cotunnite-type calcium fluoride; r2SCAN meta-GGA; direction-averaged hole mass m_h (harmonic mean) 2.263 m₀; polycrystalline shear modulus in the Voigt-Reuss-Hill approximation 36.32 GPa; polycrystalline Young's modulus (Hill) 95.72 GPa; Hill-averaged Poisson ratio 0.318; polycrystalline P-wave velocity 6.231 km s⁻¹; transverse acoustic velocity v_T in polycrystalline form 3.220 km s⁻¹; vs measured: CaF2 (Fm-3m): Young's modulus = 110 GPa, Poisson's ratio = 0.283 (polycrystal, 298 K, Hill average computed from single-crystal elastic constants), longitudinal speed of sound = 6.679 km/s (295.5 K, Hill average of single-crystal constants), transverse speed of sound = 3.64 km/s (isotropic average); CaF2 (fluorite, Fm-3m): shear modulus = 42.4 GPa (298 K, Voigt-Reuss-Hill average)
Ca3V2O8 (space group C2/m); DFT (PBEsol); direction-averaged hole mass m_h (harmonic mean) 2.196 m₀
GeBi2Sb2Te7 (space group P-3m1, trigonal); r2SCAN+rVV10; direction-averaged hole mass m_h (harmonic mean) 0.105 m₀
Na3CaYS4 (space group P-43m, cubic); DFT (PBEsol); direction-averaged hole mass m_h (harmonic mean) 1.366 m₀; polycrystalline shear modulus in the Voigt-Reuss-Hill approximation 11.74 GPa; polycrystalline Young's modulus (Hill) 32.23 GPa; elastic stiffness constant C11 58.36 GPa; elastic stiffness constant C12 34.30 GPa
CaWSe4 (space group I41/a); mBJ; direction-averaged hole mass m_h (harmonic mean) 1.140 m₀
C22H14N2 (space group P21/c); rVV10 (remark: doubtful); direction-averaged hole mass m_h (harmonic mean) 2.339 m₀
NaAg3HfTe4 (space group P-43m, cubic), under uniaxial strain of +2.4% in the [001] direction, other dimensions fixed; DFT (PBEsol); direction-averaged hole mass m_h (harmonic mean) 0.477 m₀; total energy per atom referenced to zero strain 2.255 meV atom⁻¹; longitudinal stress in uniaxial tension (+) or compression (−) 1.071 GPa
C4H5BrClN3 (space group P-1, triclinic); HSE06+D3(BJ) (remark: doubtful); direction-averaged hole mass m_h (harmonic mean) 1.657 m₀
CsBrCl2 (space group P63/mmc), +2% biaxial strain in the (0001) plane; GLLB-SC (remark: doubtful); direction-averaged hole mass m_h (harmonic mean) 2.874 m₀
CsNaTlBi (space group R3m); r2SCAN meta-GGA; direction-averaged hole mass m_h (harmonic mean) 0.485 m₀
ytterbium(II) chloride (YbCl2) (space group P-3m1, trigonal); r2SCAN+rVV10 (remark: 4f levels left out); direction-averaged hole mass m_h (harmonic mean) 1.273 m₀
cubic cesium lead chloride, biaxially strained by -1% in the (001) plane; SCAN; direction-averaged hole mass m_h (harmonic mean) 0.191 m₀; total energy per atom referenced to zero strain 1.853 meV atom⁻¹; mean biaxial stress (tension positive) -0.724 GPa